Relaxed structures from a DFT study of interstitial H near the interface of Si3N4 on GaN(1-100)

They can include metastable forms and reference structures, such as a clean host or a free molecule. Learned potentials proposed many of the starting structures, and made any amorphous part.

A periodic cell (Ga160H36N300Si100), relaxed in HSE06:
596
Lattice="12.7344 10.3688 0 -12.7344 10.3688 0 -0.7444 -0.0573 24.4299" pbc="T T T"
Ga -1.795 2.439 0.527
N 4.559 4.469 0.528
Ga -8.05 12.789 0.453
Ga -1.795 12.808 0.527
Ga 4.685 12.789 0.453
Ga -4.949 12.962 0.452
Ga 7.785 12.962 0.452
N 4.559 14.838 0.528
N -11.307 9.608 0.618
N 1.427 9.608 0.618
Ga 1.466 2.528 0.66
N -5.043 4.608 0.7
N 1.294 4.576 0.698
N -1.89 9.691 0.691
N 10.845 9.691 0.691
Ga 1.466 12.896 0.66
N 1.294 14.945 0.698
N -5.043 14.977 0.7
N -1.906 4.458 0.751
N -1.906 14.826 0.751
Ga -8.181 7.75 0.931
Ga -1.899 7.726 0.929
Ga 1.279 7.686 0.911
Ga 4.553 7.75 0.931
N -8 9.69 0.855
N 4.734 9.69 0.855
Ga -1.899 18.095 0.929
Ga 1.279 18.055 0.911
Ga -5.021 7.711 0.963
Ga 7.714 7.711 0.963
N -4.966 9.65 0.98
N 7.769 9.65 0.98
Ga -0.193 10.335 1.519
Ga 12.541 10.335 1.519
N -3.396 12.318 1.542
N 9.338 12.318 1.542
N -0.192 1.92 1.555
Ga 2.953 5.135 1.577
Ga -9.704 10.339 1.637
Ga 3.031 10.339 1.637
N -9.64 12.3 1.6
N -0.192 12.289 1.555
N 3.095 12.3 1.6
N -6.48 12.359 1.579
N 6.254 12.359 1.579
Ga 2.954 15.504 1.577
Ga -3.456 5.137 1.739
Ga -0.292 5.144 1.693
Ga 6.104 5.128 1.685
Ga -3.38 10.38 1.735
Ga 9.355 10.38 1.735
Ga -3.456 15.506 1.739
Ga -0.292 15.513 1.693
Ga 6.104 15.496 1.685
N -6.632 7.063 1.838
N -0.319 7.103 1.847
N 2.914 7.086 1.754
N 6.103 7.063 1.838
Ga -6.514 10.422 1.793
Ga 6.221 10.422 1.793
N -0.319 17.472 1.847
N 2.914 17.454 1.754
N -3.451 7.076 1.878
N -3.451 17.445 1.878
Ga -0.213 2.541 3.435
Ga 3.023 2.56 3.446
N 2.97 4.514 3.442
N -0.208 9.719 3.422
Ga -3.395 12.925 3.444
Ga -0.213 12.91 3.435
Ga 3.023 12.928 3.446
Ga 9.339 12.925 3.444
N 2.97 14.883 3.442
N -0.208 20.088 3.422
N -3.429 4.496 3.547
N -0.243 4.493 3.513
N -9.757 9.7 3.473
N 2.977 9.7 3.473
Ga -6.553 12.94 3.455
Ga 6.181 12.94 3.455
N -6.606 14.879 3.51
N -3.429 14.865 3.547
N -0.243 14.862 3.513
N 6.128 14.879 3.51
Ga 2.938 7.735 3.57
Ga -6.605 7.751 3.62
Ga -3.422 7.751 3.647
Ga -0.256 7.76 3.619
Ga 6.129 7.751 3.62
Ga 9.312 7.751 3.647
N -6.568 9.714 3.587
N -3.378 9.715 3.552
N 6.167 9.714 3.587
N 9.356 9.715 3.552
Ga -0.256 18.129 3.619
Ga 2.938 18.104 3.57
N -1.798 1.927 4.392
N 1.399 1.933 4.369
Ga 1.371 5.14 4.404
Ga 4.535 5.154 4.431
Ga -11.358 10.348 4.381
Ga -8.182 10.349 4.441
Ga -1.772 10.347 4.423
Ga 1.377 10.348 4.381
Ga 4.552 10.349 4.441
Ga 10.963 10.347 4.423
N -8.143 12.301 4.41
N -4.973 12.302 4.411
N -1.798 12.296 4.392
N 1.399 12.301 4.369
N 4.592 12.301 4.41
N 7.761 12.302 4.411
Ga 1.371 15.509 4.404
Ga 4.535 15.523 4.431
Ga -1.824 5.142 4.461
Ga -5.018 5.153 4.462
N -8.211 7.108 4.495
N -5.022 7.105 4.528
N -1.832 7.098 4.533
N 1.353 7.099 4.481
N 4.524 7.108 4.495
N 7.713 7.105 4.528
Ga -4.971 10.353 4.471
Ga 7.763 10.354 4.471
Ga -5.018 15.522 4.462
Ga -1.824 15.511 4.461
N -1.832 17.467 4.533
N 1.353 17.468 4.481
Ga 1.387 2.559 6.235
N -11.359 9.702 6.228
N 1.375 9.702 6.228
Ga 1.387 12.928 6.235
Ga -1.799 2.553 6.258
N -5.011 4.514 6.292
N -1.822 4.503 6.296
N 1.381 4.512 6.254
N 4.552 4.522 6.272
Ga -5.013 7.748 6.343
Ga -1.827 7.738 6.344
Ga 1.364 7.741 6.303
Ga 7.722 7.748 6.343
Ga -8.194 7.752 6.319
Ga 4.541 7.752 6.319
N -8.19 9.709 6.269
N -4.981 9.704 6.285
N -1.782 9.698 6.263
N 4.545 9.709 6.269
N 7.753 9.704 6.285
N 10.952 9.698 6.263
Ga -8.161 12.939 6.261
Ga -4.984 12.935 6.269
Ga -1.799 12.922 6.258
Ga 4.573 12.939 6.261
Ga 7.75 12.935 6.269
N -5.011 14.883 6.292
N -1.822 14.872 6.296
N 1.381 14.881 6.254
N 4.552 14.891 6.272
Ga -1.827 18.107 6.344
Ga 1.364 18.11 6.303
N -0.197 1.918 7.187
Ga -3.421 5.14 7.226
Ga -0.214 5.134 7.196
Ga 2.965 5.154 7.204
Ga 6.138 5.159 7.223
N -6.608 7.114 7.245
N -3.427 7.094 7.247
N -0.224 7.091 7.22
N 2.95 7.108 7.223
N 6.127 7.114 7.245
Ga -12.928 10.332 7.188
Ga -9.784 10.347 7.177
Ga -3.38 10.337 7.173
Ga -0.194 10.332 7.188
Ga 2.951 10.347 7.177
Ga 9.355 10.337 7.173
Ga -6.585 10.354 7.165
Ga 6.149 10.354 7.165
N -9.761 12.303 7.185
N -6.577 12.31 7.209
N -3.388 12.291 7.194
N -0.197 12.287 7.187
N 2.974 12.303 7.185
N 6.157 12.31 7.209
N 9.346 12.291 7.194
Ga -3.421 15.509 7.226
Ga -0.214 15.503 7.196
Ga 2.965 15.522 7.204
Ga 6.138 15.528 7.223
N -3.427 17.463 7.247
N -0.224 17.46 7.22
N 2.95 17.477 7.223
Ga -0.191 2.533 9.049
Ga -3.388 2.551 9.05
N -0.209 4.485 9.032
Ga -0.242 7.723 9.044
Ga -9.782 7.754 9.046
Ga 2.952 7.754 9.046
N -9.774 9.711 9.009
N -6.583 9.724 8.976
N -3.389 9.679 8.984
N -0.181 9.681 9.024
N 2.96 9.711 9.009
N 6.152 9.724 8.976
N 9.346 9.679 8.984
Ga -3.388 12.92 9.05
Ga -0.191 12.902 9.049
Ga -9.753 12.951 9.033
Ga 2.982 12.951 9.033
N -0.209 14.854 9.032
Ga -0.242 18.092 9.044
N -0.181 20.049 9.024
N -3.44 4.499 9.065
N 2.984 4.531 9.051
Ga -3.448 7.724 9.078
Ga -6.602 7.768 9.076
Ga 6.132 7.768 9.076
Ga -6.571 12.96 9.066
Ga 6.163 12.96 9.066
N -6.589 14.904 9.061
N -3.44 14.868 9.065
N 2.984 14.9 9.051
N 6.145 14.904 9.061
Ga -3.448 18.093 9.078
Ga -1.823 5.093 9.95
N -1.842 7.047 9.941
N 1.352 7.092 9.948
Ga -4.978 10.35 9.872
Ga -1.798 10.288 9.909
Ga 7.757 10.35 9.872
Ga 10.936 10.288 9.909
Ga -8.168 10.4 9.87
Ga 4.567 10.4 9.87
Ga -1.823 15.461 9.95
N -1.842 17.416 9.941
N 1.352 17.461 9.948
N -1.785 1.875 9.97
N 1.419 1.908 9.992
Ga 1.378 5.131 9.962
Ga -5.025 5.153 10.044
Ga 4.576 5.174 10.015
N -8.201 7.127 9.983
N -5.04 7.105 10.038
N 4.534 7.127 9.983
N 7.694 7.105 10.038
Ga -11.337 10.321 9.992
Ga 1.398 10.321 9.992
N -1.785 12.244 9.97
N -4.973 12.313 9.996
N 1.419 12.276 9.992
N 7.762 12.313 9.996
N -8.18 12.36 10.007
N 4.554 12.36 10.007
Ga -5.025 15.522 10.044
Ga 1.378 15.5 9.962
Ga 4.576 15.543 10.015
N -4.975 9.683 11.638
N 7.76 9.683 11.638
N -8.12 9.778 11.642
N 4.615 9.778 11.642
N -1.786 9.585 11.69
N 10.948 9.585 11.69
Ga -1.759 2.457 11.828
Ga 1.46 2.523 11.837
N -1.833 4.399 11.754
N 1.406 4.467 11.785
Ga -1.9 7.642 11.764
Ga 1.297 7.733 11.754
Ga -8.248 7.822 11.785
Ga 4.486 7.822 11.785
Ga -1.759 12.825 11.828
Ga 1.46 12.891 11.837
N -1.833 14.768 11.754
N 1.406 14.836 11.785
Ga -1.9 18.011 11.764
Ga 1.297 18.102 11.754
N -5.076 4.547 11.906
N 4.61 4.617 11.881
Ga -5.081 7.761 11.896
Ga 7.653 7.761 11.896
N -11.3 9.691 11.854
N 1.434 9.691 11.854
Ga -8.168 13.038 11.873
Ga -4.936 12.963 11.859
Ga 4.566 13.038 11.873
Ga 7.798 12.963 11.859
N -5.076 14.915 11.906
N 4.61 14.985 11.881
Ga -6.508 10.413 12.543
Ga 6.226 10.413 12.543
N -0.3 6.96 12.635
Ga -3.374 10.145 12.62
Ga 9.36 10.145 12.62
N -6.56 12.334 12.646
N 6.174 12.334 12.646
N -0.3 17.329 12.635
Ga -0.235 4.96 12.71
N 2.855 7.099 12.704
Ga -12.962 10.246 12.748
Ga -0.228 10.246 12.748
Ga -0.235 15.329 12.71
N 2.855 17.468 12.704
N -0.095 1.852 12.753
Ga -3.402 4.957 12.789
Ga 2.945 5.165 12.763
N -3.464 6.94 12.766
Ga -9.596 10.332 12.766
Ga 3.138 10.332 12.766
N -3.352 12.104 12.789
N 9.383 12.104 12.789
N -0.095 12.22 12.753
Ga -3.402 15.326 12.789
Ga 2.945 15.533 12.763
N -3.464 17.309 12.766
N -6.732 7.37 12.934
N 6.002 7.37 12.934
Ga -6.614 5.299 13.042
Ga 6.12 5.299 13.042
N -9.7 12.296 12.981
N 3.034 12.296 12.981
H -6.568 12.51 13.651
H 6.166 12.51 13.651
N -8.888 9.162 14.136
N 3.846 9.162 14.136
H -0.765 9.874 14.14
H -0.765 20.243 14.14
Si -10.061 7.979 14.229
Si 2.674 7.979 14.229
N -3.77 9.196 14.204
N 8.964 9.196 14.204
Si -0.296 7.419 14.301
Si -0.296 17.788 14.301
N -3.433 3.882 14.371
N -0.31 4.046 14.353
N 3.172 4.347 14.414
Si -3.457 7.54 14.443
Si -7.276 8.551 14.352
Si 5.458 8.552 14.352
N -6.36 9.967 14.369
N 6.374 9.967 14.369
N -3.433 14.25 14.371
N -0.31 14.415 14.353
N 3.172 14.716 14.414
Si -3.457 17.909 14.443
Si -3.152 2.192 14.509
Si -0.104 2.386 14.459
Si -3.152 12.561 14.509
Si -0.104 12.754 14.459
N 1.061 8.447 14.614
N 1.061 18.816 14.614
Si -9.824 13.035 14.652
Si 2.91 13.034 14.652
N -1.853 7.507 14.961
N -6.717 15.368 14.992
N 6.017 15.368 14.992
N -1.853 17.875 14.961
N -1.566 1.777 15.12
N -1.566 12.146 15.12
Si -4.855 10.04 15.184
Si 7.88 10.04 15.184
N 1.4 2.15 15.397
N 0.288 6.29 15.428
N 1.4 12.519 15.397
N 0.287 16.659 15.428
H -1.561 0.858 15.543
Si 4.475 4.426 15.528
N -4.314 6.319 15.489
H -1.561 11.227 15.543
Si 4.475 14.795 15.528
N -4.314 16.688 15.489
N -4.148 11.597 15.625
N 8.586 11.596 15.625
N 2.878 7.152 15.693
N 2.878 17.52 15.693
N -7.159 7.577 15.753
N 5.576 7.577 15.753
N -8.468 13.028 15.812
N 4.266 13.028 15.812
Si -3.557 4.682 15.855
Si -0.364 4.827 15.853
H -1.796 7.274 15.945
Si -3.557 15.051 15.855
Si -0.364 15.195 15.853
H -1.796 17.643 15.945
Si -5.976 6.307 16.032
Si 6.758 6.307 16.032
Si 1.276 7.45 16.096
Si 1.276 17.819 16.096
N -1.961 4.856 16.515
N -5.039 9.043 16.543
N 7.696 9.043 16.543
H -5.41 13.89 16.464
H 7.325 13.89 16.464
N -1.961 15.225 16.515
Si -8.537 7.12 16.694
Si 4.197 7.12 16.694
H -6.012 8.788 16.674
H 6.723 8.788 16.674
N -4.481 3.557 16.88
N -10.515 10.483 16.906
N 2.22 10.483 16.906
N -4.481 13.926 16.88
N 4.265 5.377 16.987
N 4.265 15.746 16.987
Si 1.612 1.76 17.142
H 1.572 4.87 17.123
Si 1.612 12.129 17.142
H 1.572 15.238 17.123
N 0.634 4.502 17.238
N 0.634 14.87 17.238
Si -4.085 12.249 17.293
Si 8.65 12.249 17.293
Si -8.321 12.616 17.476
Si 4.413 12.616 17.476
N 0.79 8.027 17.571
H -2.832 9.78 17.596
H 9.903 9.78 17.596
N 0.79 18.396 17.571
N -6.127 6.261 17.893
N 6.607 6.261 17.893
Si -11.702 9.725 17.864
Si 1.032 9.725 17.864
N -0.696 9.949 17.948
N -0.696 20.317 17.948
Si -4.21 9.469 17.951
Si 8.524 9.469 17.951
N -7.961 10.977 18.034
N 4.774 10.977 18.034
Si -1.874 5.34 18.126
N -8.893 8.104 18.08
N 3.841 8.104 18.08
Si -9.311 9.848 18.104
Si 3.424 9.848 18.104
N -9.896 12.896 18.143
N 2.838 12.896 18.143
Si -1.874 15.709 18.126
N -7.118 13.663 18.238
N 5.616 13.663 18.238
N 0.232 1.998 18.273
N -2.64 2.112 18.28
Si 5.371 5.095 18.251
N -1.83 7.033 18.312
N -5.004 11.038 18.298
N 7.731 11.038 18.298
N 0.232 12.367 18.273
N -2.64 12.481 18.28
Si 5.371 15.463 18.251
N -1.83 17.402 18.312
Si -0.657 8.214 18.472
Si -0.657 18.583 18.472
Si -1.239 1.049 18.711
Si 0.364 3.698 18.727
Si -1.239 11.418 18.711
Si 0.364 14.067 18.727
H 2.339 6.191 18.858
H 2.338 16.56 18.858
N -3.403 5.131 18.975
N -4.279 8.075 18.961
N 8.455 8.075 18.961
Si -6.531 10.65 19.024
Si 6.203 10.65 19.024
N -3.403 15.5 18.975
N -1.165 4.216 19.241
N -10.648 9.849 19.243
N 2.086 9.849 19.243
N -1.165 14.585 19.241
Si -5.883 7.512 19.273
Si 6.852 7.512 19.273
Si -2.778 3.517 19.41
Si -3.202 6.84 19.391
Si 3.421 7.003 19.41
N -6.698 9.01 19.4
N 6.037 9.01 19.4
Si -2.778 13.886 19.41
Si -3.202 17.209 19.391
Si 3.421 17.372 19.41
N 4.769 5.86 19.708
N 4.769 16.229 19.708
Si 2.752 2.892 19.863
N 1.562 4.175 19.918
H -5.231 4.354 19.895
Si -6.944 13.143 19.906
Si 5.79 13.143 19.906
Si 2.752 13.261 19.863
N 1.562 14.544 19.918
H -5.231 14.723 19.895
N -0.149 8.37 20.08
H -7.391 8.938 20.138
H 5.344 8.938 20.138
N -0.149 18.739 20.08
N -1.689 10.83 20.365
N 11.046 10.83 20.365
Si -11.254 8.926 20.522
Si 1.48 8.927 20.522
N -6.721 11.548 20.509
N 6.014 11.549 20.509
N -8.426 13.643 20.5
N 4.308 13.643 20.5
N -5.783 14.213 20.588
N 6.952 14.213 20.588
N -9.918 7.83 20.811
N 2.816 7.83 20.811
N -3.291 2.829 20.932
N -3.291 13.198 20.932
H -0.671 3.353 20.955
N -2.766 6.887 21.011
N -5.856 7.233 21.002
N 6.878 7.233 21.002
N -10.627 12.188 21.004
N 2.107 12.188 21.004
H -0.671 13.722 20.955
N -2.766 17.256 21.011
Si 4.778 4.804 21.111
Si 4.778 15.173 21.111
H -2.059 6.18 21.221
Si -0.865 9.508 21.168
H -2.059 16.549 21.221
Si -0.865 19.877 21.168
H -5.761 6.273 21.292
H 6.973 6.273 21.292
H -9.971 11.519 21.379
H 2.763 11.518 21.379
Si 1.746 4.981 21.468
Si 1.746 15.349 21.468
Si -2.12 1.709 21.557
N -0.645 2.538 21.557
Si -2.12 12.078 21.557
N -0.645 12.907 21.557
N -12.044 9.776 21.811
N 0.691 9.776 21.811
N 3.348 5.222 21.877
Si -4.717 13.604 21.878
Si 8.018 13.604 21.878
N 3.348 15.59 21.877
Si 0.949 2.321 22.152
Si 0.949 12.69 22.152
Si -6.85 11.382 22.298
Si 5.884 11.382 22.298
N 1.159 6.386 22.364
Si -2.96 7.827 22.388
Si -5.8 8.269 22.443
Si 6.934 8.269 22.443
N 1.159 16.755 22.364
Si -2.96 18.196 22.388
H -1.171 3.909 22.473
Si 2.619 7.444 22.501
N -1.765 9.059 22.528
H -1.171 14.278 22.473
Si 2.619 17.812 22.501
N -1.765 19.427 22.528
N -4.225 9.033 22.649
N 8.509 9.033 22.649
N 1.21 3.918 22.663
N -6.994 9.591 22.671
N 5.74 9.592 22.671
N 1.21 14.287 22.663
N -7.158 15.221 22.684
N 5.576 15.221 22.684
N -4.29 4.602 22.858
N -1.285 4.85 22.866
N -5.622 12.476 22.908
N 7.112 12.476 22.908
N -4.29 14.971 22.858
N -1.285 15.219 22.866
N -10.049 9.179 23.106
N 2.686 9.179 23.106
N -2.603 11.689 23.195
N 10.131 11.689 23.195
N -8.306 11.623 23.305
N 4.428 11.623 23.305
Si 0.328 5.196 23.431
Si 4.071 5.294 23.432
Si -2.905 10.02 23.385
Si 9.829 10.02 23.385
Si -11.52 10.077 23.385
Si 1.215 10.077 23.385
Si 0.328 15.564 23.431
Si 4.071 15.663 23.432
Si -5.743 5.334 23.523
Si -8.552 9.921 23.531
Si 4.182 9.921 23.531
Si -5.743 15.702 23.523
N 1.018 1.387 23.562
Si -2.786 5.158 23.581
N -5.844 7.031 23.646
N 6.89 7.031 23.646
N 1.018 11.755 23.562
Si -2.786 15.527 23.581
N -2.851 6.82 23.733
N -8.993 6.925 23.682
N 3.741 6.925 23.682
N -2.851 17.189 23.733
H 0.005 6.812 24.086
H 0.005 17.181 24.086
H -5.77 9.848 24.425
H 6.965 9.848 24.425
